formula & space group & functional & result \\
\hline
Sn$_{2}$Ag$_{5}$Sr & Immm & r²SCAN & Sr-4d N(E$_{F}$) per eV per Sr atom 0.47; Ag-4d N(E$_{F}$) per eV per Ag atom 0.058; Sn-5s N(E$_{F}$) per eV per Sn atom 0.043; Sn-5p N(E$_{F}$) per eV per Sn atom 0.74 \\
La2ScMgO & P4/mmm & r²SCAN & La-5d N(E$_{F}$) per eV per La atom 1.40; La-4f N(E$_{F}$) per eV per La atom 0.16; Sc-3d N(E$_{F}$) per eV per Sc atom 1.26; O-2p N(E$_{F}$) per eV per O atom 0.019 \\
Pd$_{12}$Mn$_{3}$Nb & P4/mmm & r²SCAN & Nb-4d N(E$_{F}$) per eV per Nb atom 0.61; Mn-3d N(E$_{F}$) per eV per Mn atom 0.19; Pd-4d N(E$_{F}$) per eV per Pd atom 0.49 \\
Fe$_{10}$LaSi$_{2}$ & Immm & r²SCAN & La-5d N(E$_{F}$) per eV per La atom 0.38; La-4f N(E$_{F}$) per eV per La atom 0.088; Fe-3d N(E$_{F}$) per eV per Fe atom 0.56; Si-3p N(E$_{F}$) per eV per Si atom 0.25 \\
GaRh$_{4}$Sc$_{3}$ & R$\bar{3}$m & r²SCAN & Sc-3d N(E$_{F}$) per eV per Sc atom 0.17; Rh-4d N(E$_{F}$) per eV per Rh atom 0.081; Ga-4s N(E$_{F}$) per eV per Ga atom 0.012; Ga-4p N(E$_{F}$) per eV per Ga atom 0.24 \\
AlAu$_{6}$Sr$_{2}$Si & R$\bar{3}$m & r²SCAN & Sr-4d N(E$_{F}$) per eV per Sr atom 0.42; Au-5d N(E$_{F}$) per eV per Au atom 0.063; Al-3p N(E$_{F}$) per eV per Al atom 0.32; Si-3p N(E$_{F}$) per eV per Si atom 0.34 \\
Mn$_{8}$Ca$_{5}$Sr$_{3}$O$_{21}$ & P1 & r²SCAN+U & Sr-4d N(E$_{F}$) per eV per Sr atom 0.013; Ca-3d N(E$_{F}$) per eV per Ca atom 0.006; Mn-3d N(E$_{F}$) per eV per Mn atom 0.22; O-2p N(E$_{F}$) per eV per O atom 0.071 \\
Sc$_{5}$SbTe$_{4}$ & Immm & r²SCAN+rVV10 & Sc-3d N(E$_{F}$) per eV per Sc atom 1.14; Sb-5s N(E$_{F}$) per eV per Sb atom 0.005; Sb-5p N(E$_{F}$) per eV per Sb atom 0.081; Te-5s N(E$_{F}$) per eV per Te atom 0.006; Te-5p N(E$_{F}$) per eV per Te atom 0.066 \\
Cs$_{3}$ZnF$_{6}$ (cesium zinc fluoride) & C2/m, #12 & r²SCAN & Zn-3d N(E$_{F}$) per eV per Zn atom 1.22; F-2p N(E$_{F}$) per eV per F atom 0.59 \\
Ni$_{3}$Mo$_{4}$Sc$_{2}$C$_{3}$ & C2/c & r²SCAN & Sc-3d N(E$_{F}$) per eV per Sc atom 0.51; Mo-4d N(E$_{F}$) per eV per Mo atom 0.88; Ni-3d N(E$_{F}$) per eV per Ni atom 0.76; C-2p N(E$_{F}$) per eV per C atom 0.12 \\
Zn$_{2}$Pd$_{2}$Mg & C2/m & r²SCAN & Pd-4d N(E$_{F}$) per eV per Pd atom 0.11; Zn-3d N(E$_{F}$) per eV per Zn atom 0.005 \\
Y8P4S3 & C2/m & r²SCAN & Y-4d N(E$_{F}$) per eV per Y atom 0.68; P-3p N(E$_{F}$) per eV per P atom 0.085; S-3p N(E$_{F}$) per eV per S atom 0.072 \\
MgSc$_{2}$YO & P4/mmm & r²SCAN & Y-4d N(E$_{F}$) per eV per Y atom 0.73; Sc-3d N(E$_{F}$) per eV per Sc atom 0.93; O-2p N(E$_{F}$) per eV per O atom 0.027 \\
SnIrZr & F$\bar{4}$3m & r²SCAN & Zr-4d N(E$_{F}$) per eV per Zr atom 2.18; Ir-5d N(E$_{F}$) per eV per Ir atom 0.91; Sn-5s N(E$_{F}$) per eV per Sn atom 0.020; Sn-5p N(E$_{F}$) per eV per Sn atom 1.37 \\
AlCu$_{4}$Lu & Cmmm & r²SCAN & Lu-5d N(E$_{F}$) per eV per Lu atom 0.82; Lu-4f N(E$_{F}$) per eV per Lu atom 0.002; Cu-3d N(E$_{F}$) per eV per Cu atom 0.12; Al-3p N(E$_{F}$) per eV per Al atom 0.58 \\
BiAu$_{2}$Ag & P4/mmm & r²SCAN & Ag-4d N(E$_{F}$) per eV per Ag atom 0.061; Au-5d N(E$_{F}$) per eV per Au atom 0.096; Bi-6s N(E$_{F}$) per eV per Bi atom 0.022; Bi-6p N(E$_{F}$) per eV per Bi atom 0.71 \\
HgYbO$_{2}$ & R$\bar{3}$m & r²SCAN & Yb-5d N(E$_{F}$) per eV per Yb atom 0.074; Yb-4f N(E$_{F}$) per eV per Yb atom 0.44; Hg-5d N(E$_{F}$) per eV per Hg atom 0.074; O-2p N(E$_{F}$) per eV per O atom 0.21 \\
Co$_{2}$BaGe$_{2}$ & I4/mmm & r²SCAN & Ba-5d N(E$_{F}$) per eV per Ba atom 0.16; Co-3d N(E$_{F}$) per eV per Co atom 0.37; Ge-4s N(E$_{F}$) per eV per Ge atom 0.032; Ge-4p N(E$_{F}$) per eV per Ge atom 0.20 \\
Sc$_{2}$CH$_{2}$ & P$\bar{3}$m1 & r²SCAN & Sc-3d N(E$_{F}$) per eV per Sc atom 0.21; C-2p N(E$_{F}$) per eV per C atom 0.034; H-1s N(E$_{F}$) per eV per H atom 0.012 \\
Ti$_{2}$Te$_{3}$ & P$\bar{1}$ & r²SCAN+rVV10 & Ti-3d N(E$_{F}$) per eV per Ti atom 0.72; Te-5s N(E$_{F}$) per eV per Te atom 0.003; Te-5p N(E$_{F}$) per eV per Te atom 0.082 \\
GaCoY & C2/m & r²SCAN & Y-4d N(E$_{F}$) per eV per Y atom 0.57; Co-3d N(E$_{F}$) per eV per Co atom 0.67; Ga-4s N(E$_{F}$) per eV per Ga atom 0.015; Ga-4p N(E$_{F}$) per eV per Ga atom 0.37 \\
AgPt$_{3}$Y$_{2}$Si$_{4}$ & P$\bar{4}$m2 & r²SCAN & Y-4d N(E$_{F}$) per eV per Y atom 0.55; Pt-5d N(E$_{F}$) per eV per Pt atom 0.21; Ag-4d N(E$_{F}$) per eV per Ag atom 0.089; Si-3p N(E$_{F}$) per eV per Si atom 0.30 \\
Sn$_{5}$IrBa & P4/mmm & r²SCAN & Ba-5d N(E$_{F}$) per eV per Ba atom 0.12; Ir-5d N(E$_{F}$) per eV per Ir atom 0.32; Sn-5s N(E$_{F}$) per eV per Sn atom 0.050; Sn-5p N(E$_{F}$) per eV per Sn atom 0.24 \\
Ta6IrSb & Pm-3 & r²SCAN & Ta-5d N(E$_{F}$) per eV per Ta atom 0.79; Ir-5d N(E$_{F}$) per eV per Ir atom 0.42; Sb-5s N(E$_{F}$) per eV per Sb atom 0.014; Sb-5p N(E$_{F}$) per eV per Sb atom 0.13 \\
CoAuSe2 & R-3m & r²SCAN & Co-3d N(E$_{F}$) per eV per Co atom 0.068; Au-5d N(E$_{F}$) per eV per Au atom 0.010; Se-4p N(E$_{F}$) per eV per Se atom 0.044 \\
Mn$_{3}$Ta$_{2}$Ti$_{3}$ & Immm & r²SCAN & Ti-3d N(E$_{F}$) per eV per Ti atom 0.93; Ta-5d N(E$_{F}$) per eV per Ta atom 0.62; Mn-3d N(E$_{F}$) per eV per Mn atom 1.00 \\
Ba8Pd5Ag & I-4 & r²SCAN & Ba-5d N(E$_{F}$) per eV per Ba atom 0.77; Pd-4d N(E$_{F}$) per eV per Pd atom 0.074; Ag-4d N(E$_{F}$) per eV per Ag atom 0.020 \\
Ca2Ag2Al3 & C2/m & r²SCAN & Ca-3d N(E$_{F}$) per eV per Ca atom 0.45; Ag-4d N(E$_{F}$) per eV per Ag atom 0.054; Al-3p N(E$_{F}$) per eV per Al atom 0.45 \\
ScMgAuGa & F-43m & r²SCAN & Sc-3d N(E$_{F}$) per eV per Sc atom 0.48; Au-5d N(E$_{F}$) per eV per Au atom 0.075; Ga-4s N(E$_{F}$) per eV per Ga atom 0.032; Ga-4p N(E$_{F}$) per eV per Ga atom 0.33 \\
IrRuYSi$_{2}$ & I$\bar{4}$m2 & r²SCAN & Y-4d N(E$_{F}$) per eV per Y atom 0.44; Ru-4d N(E$_{F}$) per eV per Ru atom 0.36; Ir-5d N(E$_{F}$) per eV per Ir atom 0.20; Si-3p N(E$_{F}$) per eV per Si atom 0.13 \\
Zn$_{4}$Ag$_{3}$ & P6$_{3}$/m & r²SCAN & Ag-4d N(E$_{F}$) per eV per Ag atom 0.042; Zn-3d N(E$_{F}$) per eV per Zn atom 0.005 \\
BaHfPt & P4/nmm & r²SCAN & Ba-5d N(E$_{F}$) per eV per Ba atom 1.11; Hf-5d N(E$_{F}$) per eV per Hf atom 1.18; Pt-5d N(E$_{F}$) per eV per Pt atom 0.16 \\